We ran r2SCAN ΔSCF on r2SCAN+rVV10 geometries on an N atom (bonded to 3 Si, and to Zn of the surface) of intact adsorbed trisilylamine on clean surface of InGaZnO4 in the amorphous phase (adsorbate coverage of 0.86 per nm²) (remark: its lab check passed, but had no case like this; one small patch, and a learned potential made the glass; at best metastable, as a reacted form is lower) and found that its N 1s XPS peak position on a binding-energy scale zeroed at the adsorbate-free surface's vacuum level and calibrated with one measured line is 403.57 eV.
When the reaction Rh(cod)(Cp)* → Rh(cyclo[CCHCHCHCH])(cod)* + H* on Rh(111) precovered with 3.8 NH per nm² (1.57 nm² cell, cod: 1,5-cyclooctadiene) is calculated with rev-vdW-DF2 (remark: this method missed its lab check on clean surfaces' barriers; any barrier to entering the layer is left out), the transition-state energy relative to the gas-phase reactant is -0.74 eV.
When the band of the rock of NH2 bonded to Si (2 modes per cell) at the reacting site before the step N-H* + SiMe3Cl → N-SiMe2Cl* + CH4 on NH2/NH-terminated β-Si3N4(0001) (6.0 NH2 nm⁻², 6.0 NH nm⁻²) (1.5 nm² per periodic cell) is calculated with r2SCAN+rVV10 (remark: such values missed their lab check in r2SCAN+rVV10; less sure, as it couples to atoms that were held), the harmonic freq. (intensity-weighted avg.) is 873 cm-1 and the harmonic wavenumber with deuterium substituted for hydrogen is 679 cm-1.
We ran rev-vdW-DF2 on the band of the O-H stretch of OH bonded to Si (2 modes per cell) at the reacting site before the step O-H* + SiH3(NiPr2) → O-SiH3* + HNiPr2 on α-cristobalite SiO2(101) slab bearing 4.9 single silanols (≡Si-OH) per square nanometer of surface (1.6 nm² per periodic cell) (remark: not checked against measurements) and found that its absolute IR intensity A per cell (E-field perpendicular to the surface) is 6.0 km/mol.
We ran HSE06 (partly with r2SCAN force constants) + T-matrix and Boltzmann transport on the B_{Al} defect in zinc-blende aluminum antimonide (neutral, defect concentration 1 × 10²⁰ cm⁻³) (remark: the same calculation in r2SCAN missed its lab check) and found that its lattice thermal conductivity κL at 300 K for a boundary mean free path of 20 nm is 4.89 W/m-K, its lattice thermal conductivity κL at 300 K for a boundary mean free path of 100 nm is 11.1 W/m-K and its lattice thermal conductivity κL at 300 K for a boundary mean free path of 1000 nm is 22.8 W/m-K.
We ran r2SCAN+rVV10 on the reaction MoO2Cl2 → MoO2Cl* + Cl* (dissociative adsorption) on bare GaAs(110) surface (in-plane supercell area 1.35 nm²) and found that its ZPE shift of the forward reaction barrier, from the adsorbed state is 0.00 eV, its ZPE correction to the apparent activation barrier, measured from the separated reactants is 0.01 eV, its ΔE_ZPE of adsorption, prior to reaction is 0.01 eV and its zero-point vibrational contribution to the energy of reaction, with the separated reactants as the zero of energy and the product as the final state is 0.01 eV.
When a bilayer of α-In2Se3-type In2S3 (fourfold side up) on α-In2Se3-type In2S3 (fourfold side down) in AbBcA AcBbA stacking (sites lettered from the bottom, anions in capitals) is calculated with rev-vdW-DF2 (remark: not checked against measurements; a layer's own planes slip at some shifts, so it may keep its form only by symmetry; sensitive to the choice of valence shells), the relative stacking energy (AbBcA BaCcB set to zero) is 98.13 meV per unit cell and the vdW gap d_vdW (atomic plane to atomic plane) is 3.692 Å.
We ran r2SCAN on r2SCAN+rVV10 geometries on an O atom (bonded to 2 Si of the surface) of reacted MoO2Cl2 (split into Cl2HMoO (with H from the slab, on Ge) and O (on Si)) on H:Si0.5Ge0.5(100)-(2×1) with both atoms of every dimer singly H-terminated (adsorbate coverage of 0.82 per nm²) (remark: one random arrangement of the alloy; other products may be lower) and found that its ground-state QTAIM charge of O is -1.66 e, its Bader charge on O in the core-hole state, including the charge of the hole is -0.99 e and its adsorbate Bader electron gain in the core-hole state (overstates charge transfer) is 0.20.